First-principles data

Formula & Functional & Remark & Site-to-site jump frequency per path along the second-easiest direction at 25 °C [s⁻¹] & Site-to-site jump frequency per path along the second-easiest direction at 100 °C [s⁻¹] & Site-to-site jump frequency per path along the second-easiest direction at 250 °C [s⁻¹] & Site-to-site jump frequency per path along the second-easiest direction at 400 °C [s⁻¹] \\
\hline
a single Y adatom on Ru(10-10) & transition-state theory on r2SCAN+rVV10 with PBEsol's prefactor & this method missed its lab check on barriers; the program warned about an electronic state; the slab's magnetism may be an artefact & 5.5e-09 & 6.5e-05 & 2.9 & 1100 \\
a single Bi adatom on Al(110) & transition-state theory on PBEsol with r2SCAN+rVV10's prefactor & the same calculation in r2SCAN+rVV10 missed its lab check on barriers & 0.049 & 22 & 23000 & 1.1e+06 \\
lone Au adatom on bare wurtzite ZnO(10$\bar{1}$0) & transition-state theory on r2SCAN+rVV10 & this method missed its lab check on barriers & 470 & 46000 & 8.8e+06 & 1.6e+08 \\
single magnesium atom on the (100) face of tungsten & transition-state theory on r2SCAN+rVV10 & this method missed its lab check on barriers; the program warned about an electronic state; the slab's magnetism may be an artefact & 8.8 & 2200 & 1.2e+06 & 3.8e+07 \\